DFT results

[HSE06] Tl4TiS4 (P21/c, #14): calculated lowest direct bandgap = 2.97 eV, calculated band gap with SOC = 2.72 eV, calculated SOC-corrected minimum direct gap = 2.76 eV
[HSE06] LiBaPuO3 (P21/m, #11): calculated lowest direct bandgap = 1.65 eV